Relaxed structures from a DFT study of a Ga vacancy near the interface of Al2O3 on Ga-terminated GaAs(001)

They can include metastable forms and reference structures, such as a clean host or a free molecule. Learned potentials proposed many of the starting structures, and made any amorphous part.

A periodic cell (Al56As48Ga55H2O95, charge +4, net moment 1 μB), relaxed in r2SCAN:
256
Lattice="11.3358 0 0 0 11.3358 0 -0.0466 0.1965 31.2178" pbc="T T T"
Ga 8.16 2.741 0.239
Ga 8.66 8.711 0.153
Ga 2.579 8.825 0.223
O 1.705 4.075 0.304
Ga 5.796 5.513 0.306
Ga 0.134 11.25 0.307
Ga 5.273 0.473 0.481
Ga 2.871 2.899 0.989
As 9.824 4.292 1.39
As 1.267 7.151 1.485
As 7.072 7.271 1.495
As 4.113 10.055 1.722
As 9.902 10.057 1.751
As 1.336 1.324 1.936
As 6.974 1.464 1.885
As 4.379 4.455 1.957
Ga 8.475 5.754 2.903
Ga 11.234 2.982 2.979
Ga 2.705 5.85 3.029
Ga 11.302 8.534 3.045
Ga 5.627 8.601 2.998
Ga 8.464 0.05 3.19
Ga 5.713 2.974 3.319
Ga 2.799 11.348 3.302
As 9.869 1.564 4.509
As 1.341 4.357 4.452
As 9.859 7.127 4.454
As 4.181 7.227 4.465
As 7.019 9.963 4.534
As 4.223 1.52 4.621
As 7.151 4.441 4.567
As 1.336 9.919 4.587
Ga 11.279 0.099 5.906
Ga 2.749 2.963 5.937
Ga 5.603 5.813 5.894
Ga 11.285 5.753 5.901
Ga 8.46 8.534 5.914
Ga 5.654 0.077 5.975
Ga 8.49 2.954 5.964
Ga 2.816 8.583 5.974
As 1.359 1.499 7.341
As 4.222 4.373 7.323
As 1.376 7.154 7.336
As 9.871 10.005 7.311
As 7.068 1.528 7.352
As 9.9 4.353 7.369
As 7.019 7.169 7.364
As 4.224 10.012 7.37
Ga 8.485 0.086 8.747
Ga -0.007 8.605 8.75
Ga 2.803 0.084 8.781
Ga 5.625 2.944 8.754
Ga 11.289 2.903 8.771
Ga 8.447 5.748 8.771
Ga 2.823 5.803 8.781
Ga 5.606 8.598 8.822
As 1.402 4.326 10.115
As 9.878 7.19 10.134
As 4.242 1.505 10.159
As 9.896 1.468 10.186
As 7.034 4.34 10.194
As 4.127 7.277 10.234
As 1.409 9.993 10.184
As 7.073 10.037 10.16
Ga 11.309 5.741 11.493
Ga 2.779 2.895 11.554
Ga 8.435 2.859 11.623
Ga 5.599 5.848 11.579
Ga 8.493 8.623 11.576
Ga 5.626 11.397 11.62
Ga 0.026 11.407 11.658
As 4.166 9.931 12.848
As 4.194 4.34 12.907
As 9.932 4.302 12.908
As 7.047 7.255 12.982
As 9.924 9.974 13.042
As 7.027 1.442 13.079
As 1.439 1.509 13.051
As 1.275 7.052 13.073
Ga 8.532 5.771 14.232
Ga 3.01 0.098 14.395
Ga 5.519 2.935 14.384
Ga 0.007 2.983 14.434
Ga 2.777 5.66 14.421
Ga 5.649 8.796 14.421
Ga -0.009 8.584 14.531
Ga 8.485 11.324 14.5
As 7.047 4.418 15.531
As 4.318 7.107 15.587
As 9.959 1.473 15.779
As 9.832 7.054 15.834
As 1.69 9.89 15.768
As 4.142 1.649 15.948
As 1.387 4.324 15.97
As 7.117 9.978 16.07
Ga 8.3 2.889 16.885
Ga 0.304 0.154 16.986
Ga 5.689 5.787 17.065
Ga 5.853 0.439 17.222
Ga 0.157 5.991 17.352
Ga 8.161 8.022 17.388
Ga 2.399 2.704 17.654
O 7.055 1.791 17.835
H 4.956 4.719 17.903
O 0.848 7.715 17.937
Ga 2.481 8.742 17.917
O 6.633 7.139 17.974
O 1.328 1.211 18.197
O 8.738 3.73 18.424
O 11.212 10.386 18.424
O 4.23 8.414 18.476
O 4.771 11.333 18.656
O 11.268 5.093 18.927
O 9.362 7.987 18.882
Al 11.01 8.701 18.856
O 2.851 3.885 18.999
O 2.365 10.025 19.322
Al 7.55 2.44 19.486
Al 5.758 7.622 19.583
Al 1.103 11.297 19.626
Al 10.032 3.888 19.688
Al 4.189 9.796 19.713
O 6.38 3.773 20.037
Al 5.205 0.849 20.116
Al 4.367 4.055 20.12
O 4.856 5.976 20.142
O 6.151 9.4 20.121
Al 1.371 4.772 20.166
O 6.918 0.808 20.277
O 9.143 2.323 20.283
O 1.872 6.648 20.302
O 0.353 3.176 20.35
O 7.259 6.911 20.444
Al 8.812 7.671 20.628
O 11.282 8.613 20.609
O 4.329 2.253 20.736
O 9.024 4.934 20.845
Al 7.208 5.182 20.81
O 10.873 11.279 20.762
O 1.842 0.886 21.035
Al 3.465 6.666 21.043
O 4.113 8.367 21.021
O 8.705 9.359 21.113
Al 7.308 10.508 21.125
O 4.313 11.012 21.156
Al 9.724 1.142 21.348
O 3.022 4.662 21.289
Al 0.544 7.09 21.43
O 0.277 5.308 21.645
Al 10.354 9.816 21.621
Al 0.889 2.223 21.694
Al 3.384 1.157 21.838
O 9.846 7.134 22.069
O 8.547 0.24 22.192
Al 4.983 9.266 22.334
Al 9.961 5.261 22.406
O 6.711 5.183 22.516
O 10.749 1.852 22.618
O 6.444 10.309 22.763
O 2.145 2.738 22.851
O 3.529 6.601 22.897
O 1.013 7.679 23.04
O 6.025 7.864 23.046
Al 2.928 4.458 23.052
O 6.64 2.092 23.247
O 8.992 3.846 23.298
Al 5.358 6.177 23.343
O 10.725 9.693 23.343
O 3.969 0.809 23.465
Al 7.201 3.775 23.503
O 4.579 4.391 23.619
O 3.643 9.392 23.562
Al 7.639 0.334 23.73
Al 2.592 7.9 23.838
Al 10.613 7.608 23.854
Al 9.818 2.456 24.007
O 10.612 5.81 24.036
Al 7.15 8.814 24.1
O 1.468 0.679 24.302
Al 5.314 1.594 24.278
O 8.224 10.173 24.537
Al 0.353 10.661 24.495
Al 3.037 10.888 24.479
Al 1.51 2.561 24.644
O 1.989 4.444 24.583
O 8.75 7.796 24.691
O 8.732 1.384 24.827
O 11.13 3.075 24.975
O 1.735 9.671 25.043
O 6.778 4.196 25.148
O 5.261 6.277 25.094
O 6.403 0.474 25.201
Al 4.966 4.444 25.409
Al 10.856 4.797 25.416
O 4.645 2.636 25.503
O 2.296 7.171 25.503
Al 9.45 9.385 25.516
O 10.986 8.16 25.596
O 6.092 8.941 25.614
O 10.576 10.778 25.841
O 3.966 11.378 25.949
Al 2.223 5.449 26.045
O 9.372 5.124 26.345
Al 1.3 8.451 26.269
Al 7.771 1.155 26.412
O 2.012 2.3 26.399
Al 5.829 7.324 26.355
Al 5.634 10.507 26.369
Al 8.947 7.084 26.518
Al 3.688 1.721 26.61
Al 7.577 4.564 26.691
O 3.732 4.845 26.678
O 0.604 5.227 26.768
O 7.319 6.491 26.817
O 7.921 2.785 27.041
O 8.845 8.902 27.107
O 4.59 7.212 27.602
Al 10.525 11.09 27.568
O 6.654 11.496 27.616
O 9.053 0.678 27.818
Al 0.857 2.294 27.799
O 6.055 4.515 27.82
O 2.078 9 27.787
O 4.827 9.822 27.857
O 0.692 0.548 28.042
O 10.673 3.156 28.009
O 9.929 6.907 28.019
Al 10.402 5.163 28.11
O 4.343 1.676 28.225
Al 4.515 5.515 28.278
Al 9.01 2.657 28.432
Al 3.745 8.527 28.407
O 10.997 9.695 28.52
O 8.655 4.502 28.798
Al 9.646 8.544 28.758
Al 4.843 11.312 28.759
Al 1.419 10.353 28.914
O 1.845 2.819 29.165
O 3.102 5.313 29.226
Al 7.692 11.455 29.206
Al 6.977 4.872 29.292
O 3.029 11.277 29.313
Al 3.139 1.707 29.541
O 0.12 5.348 29.597
O 5.734 6.074 29.733
O 8.419 9.842 29.724
Al 1.721 4.553 29.829
O 8.287 1.845 29.891
O 3.54 8.454 30.099
O 6.01 11.452 30.093
H 10.769 0.979 30.423
O 9.787 7.733 30.489
O 1.173 10.137 30.716
O 6.902 4.231 30.939
O 3.932 1.964 31.081
Ga 10.856 6.275 31.114

A periodic cell (Al56As48Ga55H2O95, charge +4, net moment 1 μB), relaxed in r2SCAN:
256
Lattice="11.3358 0 0 0 11.3358 0 -0.0466 0.1965 31.2178" pbc="T T T"
Ga 8.156 2.739 0.236
Ga 8.656 8.711 0.152
Ga 2.578 8.823 0.223
O 1.703 4.067 0.306
Ga 5.794 5.513 0.304
Ga 0.13 11.246 0.306
Ga 5.269 0.469 0.481
Ga 2.869 2.894 0.993
As 9.821 4.289 1.387
As 1.264 7.15 1.487
As 7.069 7.27 1.498
As 4.111 10.051 1.724
As 9.898 10.055 1.753
As 1.328 1.318 1.942
As 6.971 1.462 1.883
As 4.376 4.456 1.96
Ga 8.473 5.75 2.901
Ga 11.231 2.985 2.979
Ga 2.698 5.847 3.032
Ga 11.295 8.529 3.048
Ga 5.627 8.602 3.003
Ga 8.46 0.048 3.191
Ga 5.71 2.968 3.317
Ga 2.805 11.351 3.304
As 9.867 1.562 4.509
As 1.336 4.353 4.456
As 9.854 7.123 4.455
As 4.182 7.221 4.465
As 7.016 9.963 4.54
As 4.222 1.518 4.626
As 7.15 4.435 4.563
As 1.334 9.918 4.586
Ga 11.279 0.101 5.906
Ga 2.749 2.961 5.94
Ga 5.606 5.806 5.89
Ga 11.283 5.753 5.902
Ga 8.46 8.535 5.915
Ga 5.651 0.077 5.981
Ga 8.491 2.954 5.965
Ga 2.812 8.574 5.973
As 1.358 1.494 7.344
As 4.216 4.378 7.318
As 1.37 7.153 7.34
As 9.88 9.998 7.309
As 7.068 1.529 7.354
As 9.898 4.35 7.37
As 7.018 7.165 7.358
As 4.216 10.008 7.369
Ga 8.495 0.084 8.734
Ga 5.62 2.953 8.743
Ga 11.294 2.904 8.771
Ga 2.839 5.816 8.785
Ga 8.447 5.752 8.766
Ga 0.019 8.634 8.766
Ga 5.585 8.569 8.811
Ga 2.765 11.382 8.789
As 4.22 1.509 10.127
As 1.409 4.328 10.112
As 9.883 7.193 10.12
As 7.084 10.01 10.125
As 9.901 1.463 10.183
As 7.03 4.346 10.19
As 1.464 9.929 10.249
As 4.099 7.297 10.262
Ga 5.696 0.124 11.497
Ga 2.781 2.897 11.541
Ga 11.304 5.743 11.471
Ga 8.44 2.863 11.62
Ga 5.587 5.847 11.579
Ga 8.502 8.619 11.559
Ga 0.034 11.384 11.638
As 4.191 4.339 12.902
As 9.935 4.306 12.905
As 1.418 1.517 13.034
As 7.057 7.246 12.965
As 9.92 9.978 13.031
As 4.389 10.145 13.041
As 7.03 1.452 13.087
As 1.257 7.038 13.071
Ga 8.53 5.765 14.222
Ga 2.931 0.166 14.449
Ga 5.514 2.942 14.382
Ga -0.001 2.987 14.43
Ga 2.773 5.651 14.404
Ga 11.307 8.578 14.515
Ga 5.711 8.689 14.499
Ga 8.488 11.318 14.496
As 7.048 4.419 15.53
As 4.257 7.108 15.637
As 9.951 1.477 15.777
As 9.825 7.046 15.833
As 1.668 9.887 15.767
As 4.146 1.669 15.973
As 1.384 4.327 15.966
As 7.136 9.978 16.093
Ga 8.294 2.888 16.883
Ga 0.291 0.154 16.984
Ga 5.683 5.777 17.06
Ga 5.849 0.432 17.226
Ga 0.157 5.988 17.343
Ga 8.17 8.01 17.386
Ga 2.387 2.713 17.652
O 7.049 1.79 17.836
H 4.975 4.7 17.912
O 0.847 7.718 17.928
Ga 2.484 8.737 17.914
O 6.63 7.14 17.96
O 1.319 1.214 18.191
O 8.731 3.73 18.423
O 11.202 10.389 18.423
O 4.23 8.415 18.49
O 4.767 11.325 18.66
O 11.263 5.095 18.922
O 9.365 7.983 18.882
Al 11.012 8.701 18.855
O 2.842 3.894 18.997
O 2.356 10.027 19.314
Al 7.543 2.44 19.486
Al 5.76 7.618 19.569
Al 1.097 11.301 19.622
Al 10.028 3.889 19.684
Al 4.174 9.793 19.728
O 6.376 3.776 20.039
Al 5.197 0.848 20.117
Al 4.362 4.06 20.116
O 4.851 5.991 20.14
O 6.133 9.389 20.145
Al 1.367 4.775 20.161
O 6.911 0.804 20.278
O 9.137 2.323 20.282
O 0.347 3.179 20.347
O 1.865 6.649 20.298
O 7.261 6.908 20.433
Al 8.812 7.67 20.625
O 11.279 8.615 20.608
O 4.323 2.257 20.731
O 9.024 4.934 20.845
Al 7.209 5.183 20.809
O 10.869 11.281 20.762
O 1.837 0.89 21.031
Al 3.458 6.674 21.042
O 4.069 8.384 21.04
O 8.7 9.359 21.11
Al 7.302 10.507 21.13
O 4.304 11.018 21.161
Al 9.719 1.143 21.347
O 3.022 4.667 21.286
Al 0.541 7.091 21.43
O 0.276 5.309 21.645
Al 10.349 9.818 21.62
Al 0.883 2.227 21.69
Al 3.376 1.167 21.84
O 9.844 7.135 22.068
O 8.543 0.24 22.193
Al 4.976 9.269 22.333
Al 9.96 5.262 22.405
O 6.71 5.186 22.514
O 10.745 1.854 22.616
O 2.143 2.74 22.845
O 6.439 10.311 22.768
O 3.524 6.597 22.899
Al 2.927 4.464 23.049
O 1.012 7.681 23.039
O 6.02 7.865 23.043
O 6.638 2.094 23.247
O 8.989 3.848 23.299
Al 5.356 6.179 23.341
O 10.72 9.693 23.342
O 3.963 0.815 23.467
Al 7.198 3.778 23.501
O 4.579 4.39 23.618
O 3.645 9.394 23.573
Al 7.635 0.335 23.731
Al 2.591 7.902 23.836
Al 10.611 7.609 23.852
Al 9.815 2.457 24.006
O 10.61 5.812 24.036
Al 7.145 8.816 24.098
O 1.463 0.683 24.301
Al 5.311 1.597 24.277
O 8.22 10.175 24.539
Al 0.349 10.664 24.494
Al 3.034 10.891 24.481
Al 1.508 2.563 24.641
O 1.989 4.445 24.58
O 8.746 7.797 24.69
O 8.729 1.386 24.827
O 11.128 3.077 24.974
O 1.729 9.676 25.044
O 6.775 4.198 25.147
O 5.258 6.278 25.093
O 6.4 0.476 25.201
Al 4.963 4.445 25.407
Al 10.854 4.798 25.415
O 4.644 2.638 25.505
O 2.293 7.173 25.501
Al 9.446 9.386 25.515
O 10.982 8.16 25.596
O 6.089 8.941 25.614
O 10.571 10.779 25.84
Al 2.221 5.451 26.042
O 3.962 11.38 25.951
O 9.37 5.124 26.346
Al 1.297 8.453 26.267
Al 7.767 1.157 26.411
O 2.01 2.302 26.397
Al 5.826 7.325 26.354
Al 5.63 10.508 26.368
Al 8.945 7.084 26.516
Al 3.685 1.723 26.611
Al 7.575 4.565 26.689
O 3.728 4.847 26.679
O 0.602 5.228 26.767
O 7.317 6.492 26.816
O 7.919 2.787 27.041
O 8.842 8.902 27.107
O 4.587 7.211 27.602
Al 10.522 11.09 27.566
O 6.65 11.497 27.616
O 9.049 0.678 27.817
Al 0.854 2.293 27.797
O 6.054 4.516 27.821
O 2.075 9 27.786
O 4.824 9.822 27.856
O 0.689 0.548 28.041
O 10.671 3.156 28.008
O 9.927 6.907 28.019
Al 10.4 5.163 28.109
O 4.339 1.678 28.226
Al 4.514 5.514 28.278
Al 9.008 2.657 28.432
Al 3.742 8.527 28.405
O 10.993 9.696 28.521
O 8.655 4.501 28.802
Al 9.643 8.544 28.757
Al 4.841 11.313 28.758
Al 1.416 10.352 28.914
O 1.84 2.817 29.165
O 3.109 5.303 29.236
Al 7.689 11.455 29.205
Al 6.976 4.873 29.291
O 3.027 11.276 29.313
Al 3.135 1.706 29.541
O 0.121 5.348 29.597
O 5.736 6.077 29.732
O 8.416 9.841 29.724
Al 1.72 4.549 29.829
O 8.284 1.844 29.89
O 3.535 8.449 30.097
O 6.006 11.451 30.092
H 10.767 0.977 30.423
O 9.784 7.732 30.49
O 1.171 10.135 30.716
O 6.897 4.229 30.939
O 3.925 1.96 31.085
Ga 10.853 6.275 31.113

A periodic cell (Al56As48Ga55H2O95, charge +1), relaxed in r2SCAN:
256
Lattice="11.3358 0 0 0 11.3358 0 -0.0466 0.1965 31.2178" pbc="T T T"
Ga 8.668 8.698 0.163
Ga 2.577 8.821 0.237
Ga 8.164 2.738 0.265
O 1.721 4.078 0.271
Ga 5.797 5.503 0.325
Ga 0.135 11.252 0.32
Ga 5.267 0.468 0.494
Ga 2.862 2.899 0.992
As 9.819 4.289 1.401
As 1.261 7.15 1.492
As 7.068 7.265 1.5
As 4.107 10.054 1.726
As 9.897 10.057 1.752
As 1.337 1.328 1.934
As 6.965 1.458 1.892
As 4.371 4.442 1.963
Ga 8.465 5.744 2.927
Ga 11.227 2.967 3.004
Ga 2.701 5.842 3.05
Ga 5.615 8.598 3.018
Ga 11.297 8.536 3.065
Ga 8.451 0.04 3.209
Ga 5.699 2.967 3.341
Ga 2.783 11.344 3.315
As 9.854 1.556 4.527
As 1.332 4.347 4.473
As 9.849 7.124 4.47
As 4.165 7.226 4.483
As 4.207 1.512 4.638
As 7.135 4.434 4.586
As 1.327 9.916 4.605
As 7.006 9.956 4.556
Ga 11.266 0.089 5.937
Ga 5.586 5.806 5.919
Ga 11.276 5.753 5.927
Ga 8.447 8.533 5.946
Ga 5.625 0.069 6.005
Ga 2.737 2.948 5.971
Ga 8.477 2.949 5.987
Ga 2.788 8.572 6.007
As 9.867 9.992 7.35
As 1.343 1.484 7.383
As 7.046 1.521 7.373
As 9.885 4.348 7.388
As 4.193 4.378 7.355
As 1.354 7.154 7.381
As 6.996 7.167 7.393
As 4.191 10.001 7.407
Ga 8.462 0.075 8.769
Ga 5.595 2.936 8.777
Ga 11.275 2.909 8.801
Ga 8.433 5.748 8.796
Ga 2.792 5.799 8.833
Ga 11.316 8.607 8.83
Ga 2.762 11.385 8.85
Ga 5.577 8.59 8.859
As 4.211 1.501 10.185
As 9.864 1.474 10.2
As 1.358 4.338 10.161
As 7.016 4.331 10.206
As 9.851 7.172 10.18
As 7.044 10.033 10.181
As 4.113 7.257 10.302
As 1.42 9.94 10.314
Ga 2.757 2.914 11.562
Ga 8.41 2.861 11.649
Ga -0.013 5.792 11.601
Ga 5.591 5.812 11.623
Ga 8.442 8.604 11.596
Ga 5.614 11.403 11.642
Ga 11.313 0.072 11.664
As 1.447 7.239 12.842
As 4.15 9.934 12.838
As 4.151 4.35 12.939
As 9.898 4.307 12.914
As 1.386 1.532 13.04
As 6.99 7.255 13.025
As 9.88 9.973 13.039
As 7.003 1.464 13.096
Ga 8.499 5.765 14.244
Ga 2.931 0.098 14.358
Ga 5.482 2.945 14.405
Ga 11.293 2.992 14.444
Ga 2.745 5.771 14.367
Ga 0.04 8.554 14.414
Ga 5.493 8.656 14.505
Ga 8.436 11.308 14.5
As 6.987 4.452 15.557
As 1.595 9.96 15.734
As 9.882 1.491 15.781
As 9.862 7.053 15.785
As 4.003 7.22 15.83
As 4.116 1.618 15.948
As 1.38 4.338 15.921
As 7.063 9.95 16.043
Ga 8.224 2.898 16.88
Ga 0.239 0.187 16.957
Ga 5.616 5.847 17.015
Ga 5.818 0.398 17.213
Ga 0.171 5.979 17.312
Ga 8.214 8.019 17.323
Ga 2.389 2.719 17.589
Ga 2.646 8.593 17.682
O 6.998 1.782 17.863
O 6.669 7.161 17.93
O 0.907 7.683 17.887
H 4.989 4.806 18
O 1.297 1.234 18.167
O 8.707 3.702 18.438
O 11.179 10.405 18.405
O 4.314 8.386 18.627
O 4.79 11.237 18.676
O 9.427 8.004 18.842
Al 11.105 8.7 18.8
O 11.258 5.083 18.908
O 2.839 3.878 18.982
O 2.326 9.981 19.2
Al 7.541 2.429 19.489
Al 5.82 7.614 19.529
Al 1.121 11.29 19.548
Al 10.03 3.874 19.666
Al 4.032 9.746 19.779
Al 5.206 0.79 20.103
O 6.383 3.778 20.058
Al 4.384 4.04 20.084
Al 1.384 4.752 20.119
O 4.918 6.054 20.212
O 6.92 0.758 20.302
O 9.134 2.304 20.291
O 0.344 3.167 20.333
O 1.879 6.601 20.272
O 7.342 6.906 20.384
O 6.071 9.307 20.413
Al 8.882 7.685 20.57
O -0.022 8.597 20.577
O 4.352 2.231 20.695
O 9.046 4.908 20.849
Al 7.232 5.195 20.796
O 10.896 11.279 20.756
O 1.857 0.882 20.992
Al 3.464 6.697 21.029
O 8.736 9.365 21.1
O 3.836 8.446 21.151
Al 7.331 10.499 21.191
O 4.281 11.013 21.175
Al 9.738 1.126 21.343
O 3.071 4.649 21.261
Al 0.572 7.073 21.405
O 0.31 5.288 21.646
Al 10.403 9.802 21.585
Al 0.899 2.209 21.659
Al 3.386 1.181 21.823
O 9.887 7.132 22.042
O 8.566 0.242 22.217
Al 5.015 9.276 22.247
Al 9.991 5.257 22.388
O 6.756 5.201 22.514
O 10.768 1.845 22.61
O 2.166 2.735 22.812
O 6.468 10.327 22.831
O 3.54 6.549 22.902
Al 2.972 4.48 23.022
O 1.048 7.68 23.015
O 6.035 7.869 23.024
O 6.673 2.103 23.255
O 9.02 3.85 23.307
Al 5.387 6.182 23.314
O 10.751 9.69 23.319
O 3.985 0.84 23.46
Al 7.229 3.79 23.5
O 4.624 4.367 23.604
O 3.72 9.4 23.602
Al 7.659 0.344 23.75
Al 10.647 7.615 23.826
Al 2.645 7.911 23.792
Al 9.842 2.453 23.997
O 10.633 5.819 24.025
Al 7.137 8.853 24.081
O 1.488 0.687 24.281
Al 5.335 1.613 24.272
Al 0.375 10.668 24.473
Al 3.075 10.888 24.462
Al 1.539 2.567 24.612
O 2.03 4.437 24.556
O 8.243 10.185 24.562
O 8.769 7.804 24.681
O 8.759 1.392 24.838
O 11.158 3.081 24.958
O 1.756 9.687 25.022
O 6.807 4.204 25.15
O 5.288 6.28 25.07
O 6.42 0.494 25.212
Al 4.993 4.449 25.392
Al 10.866 4.8 25.4
O 4.673 2.643 25.512
O 2.324 7.178 25.47
Al 9.474 9.38 25.506
O 11.014 8.165 25.574
O 6.108 8.95 25.616
O 10.602 10.775 25.828
O 3.983 11.387 25.945
Al 2.244 5.456 26.015
Al 1.331 8.457 26.234
O 9.387 5.123 26.336
Al 5.845 7.328 26.335
Al 7.789 1.153 26.418
O 2.028 2.302 26.379
Al 5.645 10.516 26.37
Al 8.958 7.09 26.502
Al 3.703 1.726 26.605
Al 7.595 4.565 26.701
O 3.754 4.859 26.652
O 0.625 5.229 26.741
O 7.332 6.497 26.811
O 7.926 2.782 27.046
O 8.869 8.905 27.101
O 4.609 7.223 27.589
Al 10.539 11.085 27.556
O 6.672 11.493 27.62
O 9.071 0.679 27.811
Al 0.866 2.295 27.777
O 6.06 4.521 27.812
O 2.087 9.007 27.762
O 4.833 9.829 27.854
O 0.702 0.55 28.027
O 10.679 3.158 27.996
O 9.943 6.909 28.001
Al 10.407 5.168 28.102
O 4.352 1.678 28.222
Al 4.519 5.526 28.265
Al 9.018 2.655 28.436
Al 3.748 8.53 28.396
O 11.007 9.696 28.517
O 8.647 4.508 28.775
Al 9.657 8.542 28.762
Al 4.844 11.314 28.767
Al 1.426 10.35 28.917
O 1.858 2.827 29.135
O 3.071 5.346 29.162
Al 7.698 11.453 29.218
Al 6.969 4.863 29.296
O 3.03 11.283 29.299
Al 3.141 1.712 29.538
O 0.114 5.346 29.587
O 5.712 6.051 29.737
O 8.425 9.838 29.721
Al 1.722 4.563 29.808
O 8.291 1.844 29.889
O 3.517 8.466 30.08
O 6.013 11.45 30.094
H 10.777 0.964 30.413
O 9.789 7.722 30.478
O 1.177 10.141 30.712
O 6.905 4.221 30.935
O 3.937 1.965 31.07
Ga 10.864 6.26 31.136
